[r²SCAN ΔSCF on r²SCAN+rVV10 geometries] pristine NiAl(110), surface Ni atom (bonded to 6 Al and 4 Ni, and to C of the adsorbate; 0.1 Å above the adsorbate-free surface's top heavy atom) beside intact adsorbed Co(CO)3(NO), surface concentration Γ = 1.08 nm⁻² (remark: its lab check passed, but had no case like this): binding energy Eb of the nickel 2p3/2 level with respect to the Fermi energy after calibration to one experimental line = 853.20 eV, Ni 2p3/2 chemical shift referenced to the substrate's own Ni 2p3/2 line = 0.32 eV, Ni 2p3/2 core-level shift excluding final-state screening, relative to the same line of the substrate = 0.26 eV, final-state contribution to the Ni 2p3/2 core-level shift relative to the substrate peak = 0.06 eV
[optB88-vdW//rev-vdW-DF2] the reaction Ir(MeCp)(cod)* + O* → Ir(cyclo[C(CH2)CHCHCHCH])(cod)* + OH* on Ir(111), cod: 1,5-cyclooctadiene (remark: this method puts whole depositions too far uphill): reaction energy with each species adsorbed separately = -2.42 eV
[DFT-r2SCAN] polar orthorhombic (Pca21) ZrO2 with Mg on 3.12% of the cation sites and W on 3.12% of the cation sites, stress-free, one quasi-random Zr30MgWO64 cell (remark: not checked against measurements): Hill average of the bulk modulus, KH = 186 GPa, Hill-averaged shear modulus = 100 GPa
[r²SCAN molecular dynamics] rearranged form of bare monoclinic HfO2(001), recoil ejection of Hf from the surface, outward normal impulse on the hafnium atom, bound to the surface via 5 oxygen neighbors and recessed 0.92 Å from the highest atom, recoil energy 15.09 eV, one trajectory in a 1.06 nm² cell at 0 K (remark: may be off, as the trajectory didn't conserve energy well): normal component of the Hf kinetic energy after 14.41 fs = 12.95 eV, normal component of the Hf kinetic energy after 26.91 fs = 10.65 eV, normal component of the Hf kinetic energy after 43.64 fs = 8.41 eV, normal component of the Hf kinetic energy after 61.62 fs = 6.80 eV, normal component of the Hf kinetic energy after 79.62 fs = 4.55 eV, normal component of the Hf kinetic energy after 104.89 fs = 3.19 eV
[DFT-PBEsol] polar Pca2₁ phase of HfO2 with 9.38 cat.% Be and compensating vacancies on 4.69% of O sites, zero stress, single Hf29Be3O61 SQS, single domain, axis 1 ∥ long axis, axis 3 ∥ P (fluorite reference) (remark: not checked against measurements; the polar phase is strongly distorted; a more distorted form of the stress-free polar phase is lower): piezo coefficient d33 = -1.3 pm/V, piezo coefficient d31 = -1.1 pm/V, piezo coefficient d32 = -1.7 pm/V, piezo coefficient d15 = 0.1 pm/V, piezo coefficient d24 = 9.8 pm/V, d33,f piezo coefficient of a clamped thin film (c-axis direction) = -2.21 pm/V
[harmonic transition-state theory on RPBE//rev-vdW-DF2] reaction Ta((CH3)3CN)(NH3)* → Ta((CH3)3CN)* + NH3* on N-terminated ε-TaN(10-11) (remark: the barrier may be too low, as DFT didn't follow the whole path): log10 kf(200 °C) in s⁻¹ = 8.5, log10 kf(300 °C) in s⁻¹ = 9.3, log10 kf(400 °C) in s⁻¹ = 9.8, log10 of the backward rate constant in site⁻¹ s⁻¹ at 300 °C and unit coverages = 7.8
[transition-state theory on ωB97M-V//r²SCAN+rVV10] amorphous SiO2 with 4.1 OH per 100 Å² of surface, reaction O-H* + MoO2Cl2 → O-MoO2Cl* + HCl at a full inhibitor layer of pivalic acid (bound by tBuCOOH + OH* → C5H9O2* + H2O; 2.8 per nm²), less one molecule per cell,, 1.45 nm² surface unit cell, gas-phase pressure of 10 Pa (remark: not checked against measurements; one patch of a glass that a learned potential made; the slab has a lower form; with estimated vibrations): log10 of the site-normalised net rate (s⁻¹) at 250 °C, parallel reactions not considered = -1.2, log10 of the site-normalised net rate (s⁻¹) at 400 °C, parallel reactions not considered = -1.2, log10 of the site-normalised net rate (s⁻¹) at 550 °C, parallel reactions not considered = -1.1
[r²SCAN+rVV10] Ta5 cluster on Ru(0001), lowest-energy isomer identified, without surface reaction (remark: this method missed its lab check): cluster binding energy per atom vs. separated adatoms on the surface (positive = bound) = -0.11 eV, adatom detachment energy (one atom, final state an isolated adatom) = -0.09 eV, formation energy per metal atom (reference: bulk metal) = 0.37 eV, cluster binding energy per atom with respect to atoms in vacuum (> 0 if bound) = 7.94 eV, energy cost of dividing into two surface-bound clusters with 3 and 2 atoms = -0.09 eV
[ωB97M-V//ωB97X-D3(BJ)] gaseous WOCl3(OMe2), name: trichloro(dimethyl ether)oxotungsten (remark: not checked against measurements): adiabatic IE = 7.79 eV
[CCSD(T)//ωB97X-D3(BJ)] gaseous CoF2(OH), name: difluoro(hydroxo)cobalt (remark: not checked against measurements; a ground state's spin is unsure): adiabatic IE = 11.70 eV
[DFT-PBEsol] Si(110) slab with H atoms on the remaining surface sites, band of the bend of SiH bonded to three Si (the lower in wavenumber of 2 such; 2 modes per cell) at the reacting site after the step Si2H6(g) → SiH3* + SiH3* (at two bonded surface atoms (bare Ge and bare Ge)), lateral cell size 1.3 nm² (remark: not checked against measurements; the product may have lower forms; rough, from few k-points): IR band intensity per simulation cell (sum over both field directions parallel to the surface) = 470 km/mol
[r²SCAN + T-matrix and Boltzmann transport] 4H-SiC, Cl(C) center, 4H, hexagonal carbon site, +3 charge state, defect density 1e20 cm⁻³, electron-phonon scattering neglected, isotropic average (remark: this method missed its lab check on dopants that give free carriers; the defect's scattering is probably a little low): κ_lat(200 K) = 416 W m-1 K-1, κ_lat(400 K) = 159 W m-1 K-1, κ_lat(600 K) = 104 W m-1 K-1
[r²SCAN+rVV10] amorphous Si3N4 with 4.3 NH2 and 4.3 NH per nm², surface N atom (bonded to H and 2 Si, and to Si of the adsorbate; 1.0 Å below the adsorbate-free surface's top heavy atom) beside intact adsorbed SiH2I2, coverage 0.86 per nm² (remark: one small patch, and a learned potential made the glass; the surface is metastable, as it has a lower form; partly dissociated, with a bond stretched by over 18%): interatomic distance between bonded N and H atoms = 1.03 Å, distance from N to its nearest bonded Si neighbour = 1.84 Å, longest N–Si bond = 1.86 Å, substrate–adsorbate bond distance d(N–Si) = 1.88 Å
[r²SCAN+rVV10] amorphous SiO2 with one OH group to six Si (modelled as Si36O75H6), reaction Si-O + NH3 → Si-NH2 + H-O of one molecule with one Si-O bond, at one 1.62 Å bond picked as typical, with the attacked Si bonded to 4 O, and the leaving O to 2 Si at an angle of 137° to the bond (remark: this method missed its lab check on reaction energies; the glass is a bond-switching model): Gibbs free energy of reaction at 25 °C with each gas at 1 bar = 1.23 eV, Gibbs free energy of reaction at 400 °C with each gas at 1 bar = 1.83 eV, Gibbs free energy of reaction at 900 °C with each gas at 1 bar = 2.58 eV
[PBEsol + non-self-consistent spin-orbit coupling on rescaled r²SCAN geometries] Rh (No. 225), unsupported (110) film with a thickness of 1.21 nm, made, 9 ML thick (remark: functionals differ widely on its moments): density of states at the Fermi level = 1.58 states/(eV atom)
[DFT-r2SCAN] Si1 Ta2 (No. 140), V(Ta) center (remark: not checked against measurements): migration volume ΔVm along [001] = 3.3 Å³, harmonic TST attempt frequency (Vineyard) for hops along c = 5.4 THz, absolute value of the imaginary vibrational frequency at the transition state for the jump along the c axis = 2.4 THz
[ωB97M-V//ωB97X-D3(BJ)] gaseous V(OH)2, name: dihydroxovanadium (remark: not checked against measurements; a ground state's spin is unsure; spin-contaminated): EA (adiabatic) = 0.29 eV, anion vertical electron detachment energy (VEDE) = 0.26 eV
[DFT-r2SCAN] CaF2 (Fm-3m), fluorite-type structure, in tension along [110], other stresses relaxed: stiffness of the softest long-wavelength acoustic mode at a tensile strain of 7.5% = 20.3 GPa, stiffness of the softest long-wavelength acoustic mode at a tensile strain of 10% = 14.0 GPa
[PBE0-D3(BJ)//ωB97X-D3(BJ)] gas-phase dissociative ionization e⁻ + PhEt → CH2Ph + CH3⁺ + 2 e⁻, parent molecule: ethylbenzene: thermochemical threshold at 0 K = 13.19 eV
[ωB97M-V//ωB97X-D3(BJ)] gaseous TaCl2(OMe), name: dichloro(methoxo)tantalum (remark: spin-contaminated): Ta 5d character of the orbital vacated on vertical ionization = 67 %, Ta 6s character of the orbital vacated on vertical ionization = 29 %, r_rms (ionized orbital, vertical ionization) = 1.5 Å
[CCSD(T)//ωB97X-D3(BJ)] gas-phase dissociative electron attachment e⁻ + TMDSO → (CH3)2SiHOSi(CH3)2 + H⁻, parent molecule: 1,1,3,3-tetramethyldisiloxane (remark: not checked against measurements): thermochemical threshold at 0 K = 3.31 eV
[ωB97X-D3(BJ)] the gas-phase oxidative addition Rh(acac)(cod) + HCl → RhH(acac)(cod)Cl, acac: acetylacetonate, cod: 1,5-cyclooctadiene (remark: a species has a lower, rearranged form): chlorine–hydrogen distance across the broken bond in the product = 2.62 Å, Cl-H Mayer BO (cleaved bond, product) = 0.00, product Rh-Cl bond length (bond formed by the reaction) = 2.32 Å, Mayer bond order (MBO) of the newly formed Rh–Cl bond in the product = 0.88, product Rh-H bond length (bond formed by the reaction) = 1.51 Å, Mayer bond order (MBO) of the newly formed Rh–H bond in the product = 0.85
[DFT-r2SCAN] a-InGaZnO4 cooled at a rate of 270 × 10¹² K/s, O atom (bonded to 1 In, 2 Ga and 1 Zn; 3.58 Å from the defect) at an O vacancy (charge 0; the missing O was bonded to 1 In, 2 Ga and 1 Zn; nearest metals Ga at 1.5 Å, Zn at 1.7 Å, Ga at 2.4 Å, In at 2.5 Å and In at 3.5 Å) (remark: not checked against measurements; a learned potential made the glass; with the core hole its sign may differ): O 1s XPS binding energy shift (initial-state approximation) referenced to the mean of all O sites in the defect-free film = 0.27 eV, initial-state ΔBE(O 1s) vs. the same atom without the defect = -0.06 eV
[DFT-HSE06] interstitial O in amorphous In-Zn oxide (In:Zn = 1:3), at a site where it rests at charge 0 as a peroxide ion, with O bonded to Zn at 1.99 Å, In at 2.20 Å, In at 2.52 Å, and O bonded to Zn at 1.95 Å, In at 2.14 Å (remark: a learned potential made the glass; not checked against measurements, and a related check on crystals missed; one site in one model): (0/2-) thermodynamic transition level above the valence band edge = 1.74 eV